DFT results

Lu₂CoGaO₆ [#157] / r²SCAN+U / volume 12 Å³ per atom
Ba₂AgO₂Cl [#194] / r²SCAN+rVV10 / magnetization M 0.0 μB/atom
MgSeO₃ [#148] / r²SCAN+rVV10 / enthalpy of formation -1.8 eV/atom; vs measured: MgSeO3 (phase not stated): formation enthalpy -900.34 kJ/mol, or -1.8663 eV/atom (298.15 K, solution calorimetry)
KPrPdO₃ [#12] / DFT (r2SCAN) / enthalpy of formation -2.1 eV/atom
TaRhPt2 [Cmcm] / DFT (r2SCAN) / enthalpy of formation -0.8 eV/atom
GeIrO₄ [#109] / DFT (r2SCAN) / largest atomic magnetic moment 0.41 μ_B / saturation magnetic polarisation Js 0.00 T / energetic preference for ferromagnetism over the lowest-lying alternative ordering -4.3 meV per magnetic atom
SrBr2 [P21/m] / DFT (r2SCAN) / magnetization M 0.0 μB/atom
Cs₃CuS₂ [#167] / r²SCAN+rVV10 / crystal density 3.84 g/cm³ / E_compound − E_competing phases -13 meV/atom / E_coh per atom 3.20 eV/atom
KCoFeS₂ [#119] / DFT (r2SCAN) / calculated E_gap 0.0 eV
chalcopyrite CuGaTe₂ [#122], species: O2 / DFT (r2SCAN) / negative of the reaction energy for O₂ uptake 5.39 eV per molecule / first-step O₂ uptake by mass 3.1 %
Cs6OCl4 [R-3c] / r²SCAN+rVV10 / magnetization M 0.0 μB/atom
Ti₃VMo₃ [#25], ISPIN = 1 / r²SCAN+rVV10 / enthalpy of formation 0.0 eV/atom
Ba₂IBrF₂ [#99] / DFT (r2SCAN) / volume 28 Å³ per atom
CaGe3 [I4/mmm] / DFT (r2SCAN) / volume 21 Å³ per atom
rock-salt RbH / r²SCAN+rVV10 / crystal density 2.73 g/cm³ / E_compound − E_competing phases -82 meV/atom / E_coh per atom 1.86 eV/atom; vs measured: density 2.6 g/cm³ (rock salt, direct determination), cohesive energy 82.8 kcal/mol (298 K)
MnVO4 [Cmmm] / DFT (r2SCAN) / crystal density 4.94 g/cm³ / E_coh per atom 5.54 eV/atom / density of states at the Fermi level 0.318 per eV per atom
Lu₂ThS₄ [#10] / hybrid DFT (HSE06) / crystal density 7.09 g/cm³
RbHo(SO₄)₂ [#164] / DFT (r2SCAN) / enthalpy of formation -2.3 eV/atom
Ti₂WAl [#225] / DFT (r2SCAN) / enthalpy of formation -0.3 eV/atom
Nb3W2Ge3 [C2/m] / DFT (r2SCAN) / calculated E_gap 0.0 eV
zircon-type TmCrO₄ / r²SCAN+U (remark: 4f moments left out) / magnetization M 0.2 μB/atom
YOBr [#166] / rev-vdW-DF2 / crystal density 4.91 g/cm³
Sc₂NiAs [#11] / DFT (r2SCAN) / crystal density 5.24 g/cm³ / E_compound − E_competing phases 63 meV/atom / E_coh per atom 4.86 eV/atom / density of states at the Fermi level 0.68 per eV per atom
Na₂PO₃ [#162] / r²SCAN+rVV10 / magnetization M 0.0 μB/atom
K₂B₂S₃O₁₃ [#1], start: r²SCAN / G0W0@r²SCAN / minimum direct gap from r²SCAN-based G₀W₀ 9.82 eV / minimum direct gap minus fundamental gap from G0W0 on top of r2SCAN 0.10 eV
SrCdOsO₅ [#15] / a study of an altermagnet's splitting in HSE06 (with r²SCAN's k-mesh correction) (remark: from a coarse k-mesh) / mean AM spin splitting at the HSE06 level 0.056 eV
Cs₄Ag₃F₈ [#139] / DFT-PBE / volume 25 Å³ per atom
brannerite-type ThTi₂O₆ / DD-r²SCANH with spin-orbit coupling / calculated E_gap 5.2 eV
Y₂MgGeO₆ [#14] / an optimally tuned hybrid with spin-orbit coupling / calculated E_gap 7.6 eV
Ti₂Al₅Si [#123] / DFT (r2SCAN) / volume 15 Å³ per atom
Cs₂BeHBr₃ [#62] / HSE06+D3 / calculated E_gap 6.3 eV
Ga2Al2Te3Se [P3m1] / hybrid DFT (HSE06) / calculated lowest direct bandgap 1.54 eV